Computed values

Compound & System & Method & Remark & Result \\
\hline
wz-Al₀.₇₅Sc₀.₂₅N with Si and compensating vacancies on 6.25% and 2.08% of the cation lattice sites, respectively & stress-free, one quasi-random Al32Sc12Si3N48 cell, uniform polarization reversal through the layered hexagonal structure & DFT (PBEsol) & not checked against measurements & polarisation switching barrier 101.6 meV per formula unit; end-point energy difference of the switching path (final minus initial) at fixed dopant arrangement -1.4 meV per formula unit; ½ΔP on switching, c-axis component 115.5 μC/cm2 \\
wz-Al₀.₆₇Sc₀.₃₃N with O impurities on 6.25% of anion lattice sites, compensated by vacancies on 2.08% of cation lattice sites & stress-free, one quasi-random Al31Sc16N45O3 cell, lowest unconstrained path found for polarization reversal in 48 formula units & r2SCAN+rVV10 & not checked against measurements & polarisation switching barrier 62.4 meV per formula unit \\